Simulation summary

Compound	Symmetry	Case	Theory	Remark	ΔE‡_diss from CH4(g) (r²SCAN) [eV]	Energy of dissociatively adsorbed CH4 with adjacent fragments, using the r²SCAN functional [eV]	Transition-state (TS) energy for CH4 splitting at the r2SCAN level [eV]
KW5ReAsTe7	Pm	(100) surface	DFT (r2SCAN)	on the Te side of (100), next to As	1.56	-0.31	1.56